According to GFN1-xTB (tight binding), Bi3Se4 in R-3m (+1% uniaxial strain along [0001]) (remark: doubtful: it relaxed to a cell whose proportions differ from the given one's by over 8%) has an energy relative to the unstrained cell of 0.247 meV/atom and a uniaxial stress, positive in tension of 0.258 GPa.
According to GGA-PBEsol, TaW2Ti4Cr2 in C2/m has a lowest optical phonon at the zone centre (negative if imaginary) of 113.1 cm⁻¹.
At the r2SCAN meta-GGA level, V5AgC2 in Immm, #71 shows a volume of 11.7 Å³ per atom.
According to r2SCAN meta-GGA, Ca2AsH in P4/nmm has a bulk modulus of 52 GPa.
According to PET-OMat-S (machine-learned potential), Sr2Zn4Ga3Sn in P-4m2, #115 (ε_biax = +2.4% in the (110) plane) has an energy relative to the unstrained cell of 6.586 meV/atom and a mean in-plane stress, positive in tension of 1.955 GPa.
According to r2SCAN+rVV10, C2H6Br5SeTa in Cmc21, #36 (ε_biax = -0.8% in the (100) plane) has a calculated band gap of 2.21 eV.
According to DFT-LDA, ordered HfSe0.5Te0.25S1.25 in Cm, #8 has a calculated smallest direct gap of 0.212 eV.
According to PET-OMat-S (machine-learned potential), Ba6MgCu in I4/mmm, #139 has a bulk modulus of 11 GPa.
At the GGA-PBEsol level, TaMnGa in I4mm, #107 shows a density of states within about 0.2 eV of the Fermi level of 0.921 states/eV per atom, a mean Fermi velocity of 2.027 10⁵ m/s, a spin polarisation near the Fermi level of 9.59 %, a shear modulus (Hill average) of 48.39 GPa, a Young's modulus (Hill average) of 132.5 GPa and an elastic constant C11 of 231.0 GPa.
At the r2SCAN meta-GGA level, MnIn2S2Se2 in C2 (spins parallel) shows a net moment of 0.71 μB per atom.
At the rVV10 level, P4SO6 in P21/c shows a calculated band gap of 3.17 eV.
At the GGA-PBEsol level, CaRhO6Br in P312, #149 shows a volume of 12.5 Å³ per atom.
At the GGA-PBEsol level, Pb2CaNP in P4/mmm, #123 shows a density of states within about 0.2 eV of the Fermi level of 0.375 states/eV per atom.
At the DFT-LDA level, ordered ZrIrGa0.5Al0.5 in P-6m2, #187 (remark: doubtful: it includes the strain energy of another functional's geometry) shows an energy of formation of -0.77 eV per atom.
At the r2SCAN-L level, MoCo2Ni in I-4m2, #119 (remark: doubtful: it includes the strain energy of another functional's geometry) shows an energy of formation of 0.03 eV per atom.
At the PBE0@PBE level, Ge2N2O in Cmc21 shows a calculated smallest direct gap of 5.168 eV.
According to vdW-DF2, Ti2V4Pd3 in Fmm2 (+1.5% shear strain between [010] and [001]) has a density of states within about 0.2 eV of the Fermi level of 1.552 states/eV per atom, an energy relative to the unstrained cell of 0.758 meV/atom and a shear stress of 1.007 GPa.
According to HSE06 hybrid DFT, CaBi2HfO6 in P-6m2 has a calculated band gap of 1.70 eV.
According to GGA-PBEsol, AgAu4Sn in F-43m, #216 has a lowest optical phonon at the zone centre (negative if imaginary) of -54.70 cm⁻¹.
At the v2-sregTM level, Fe5Sn in P-3m1, #164 (ε_biax = -1.5% in the (0001) plane) shows a net moment of 1.90 μB per atom.
According to DFT-LDA, YNaSn2S4 in P2/m, #10 has a volume of 22.3 Å³ per atom.
At the r2SCAN+D3(BJ) level, C2HCl5 in P21/c shows a volume of 20.5 Å³ per atom.
At the DD-r2SCANH level, θ-aluminum(III) oxide (under +2.25% shear between [100] and [010]) shows a calculated band gap of 8.45 eV. Measurements on unstrained Al2O3 (θ, C2/m) find a band gap of 7.4 eV.
According to B3LYP, CdHgZn4Se6 in P3m1, #156 has a volume of 26.4 Å³ per atom.
At the v2-sregTM level, FeCo2Ga in Fm-3m (at 6 GPa) shows a density of states within about 0.2 eV of the Fermi level of 0.233 states/eV per atom, a mean Fermi velocity of 6.985 10⁵ m/s, a spin polarisation near the Fermi level of 76.16 % and a largest spin moment on one atom of 2.744 μB.
At the AM05 level, ordered In0.25Ga0.25Al0.5P in R3m, #160 shows a calculated smallest direct gap of 1.317 eV.
According to PET-OMat-S (machine-learned potential), IrSn8 in P-62m has an elastic constant C44 of 14.37 GPa and a Poisson's ratio (Hill average) of 0.411.
At the r2SCAN meta-GGA level, PbGeSi4N8 in Pm, #6 shows a volume of 11.7 Å³ per atom.
At the SCAN level, Mg3RuPd2Pb3 in P-62m, #189 shows a density of states within about 0.2 eV of the Fermi level of 0.439 states/eV per atom.
According to PET-OMat-S (machine-learned potential), WCo7 in Fm-3m, #225 has an energy of formation of 0.07 eV per atom.
According to HSE06 hybrid DFT, Ni2Se in Cmcm, #63 (ε_[001] = -2%, uniaxial) has a calculated band gap of 0.00 eV.
At the DFT-LDA level, BrI in Cmcm, #63 (ε_biax = -2% in the (001) plane) shows a calculated band gap of 1.17 eV.